According to r²SCAN+rVV10, thallium lead fluoride (TlPbF3) (space group P4/nmm) has a density of 8.91 g/cm³ and a cohesive energy of 3.91 eV/atom.
At the r²SCAN+U level, beryllium chromium oxide (BeCr2O4) (space group Fd-3m) shows a density of 4.74 g/cm³ and an energy above competing phases of 64 meV/atom. As measured, BeCr2O4 (Pnma) has a density of 4420 kg/m³.
At the r²SCAN+U level, thallium chromium fluoride (TlCr2F5) (space group Immm) shows a density of 4.82 g/cm³ and an energy above competing phases of 102 meV/atom.
At the r²SCAN+rVV10 level, CsK(OH)2·6H2O (space group Amm2) shows a density of 2.44 g/cm³, an energy above competing phases of 22 meV/atom and a cohesive energy of 3.58 eV/atom.
At the r²SCAN level, lithium aluminum rhodium sulfide (Li2AlRhS4) (space group C2/c) shows a density of 3.58 g/cm³, an energy above competing phases of 16 meV/atom and a cohesive energy of 4.21 eV/atom.
At the r²SCAN level, lithium silver niobium selenide (LiAg2NbSe4) (space group P-42m) shows a density of 4.39 g/cm³ and an energy above competing phases of -1 meV/atom.
According to r²SCAN, Ca2EuAlO5 (space group P4mm) has a density of 5.11 g/cm³, an energy above competing phases of 45 meV/atom and a cohesive energy of 5.90 eV/atom.
According to r²SCAN+U, NaVWCl6 (space group P312) has a density of 3.32 g/cm³.
At the r²SCAN+rVV10 level, sodium calcium nitride (NaCaN4) (space group I4_1/amd) shows a density of 2.64 g/cm³, a cohesive energy of 4.16 eV/atom and a states at Fermi level of 0.474 per eV per atom.
At the r²SCAN level, La2MgGa2 (space group P4/mbm) shows a density of 5.40 g/cm³, an energy above competing phases of 56 meV/atom, a cohesive energy of 3.60 eV/atom and a states at Fermi level of 1.22 per eV per atom.
According to r²SCAN, the Ca-La-Al-Bi compound Ca3La3AlBi2 (space group P-62m) has a density of 5.27 g/cm³, an energy above competing phases of 102 meV/atom, a cohesive energy of 3.54 eV/atom and a states at Fermi level of 0.56 per eV per atom.
At the r²SCAN level, strontium rhodium boride (Sr3Rh8B6) (space group Fmmm) shows a density of 8.05 g/cm³, an energy above competing phases of -2 meV/atom, a cohesive energy of 5.69 eV/atom and a states at Fermi level of 0.27 per eV per atom.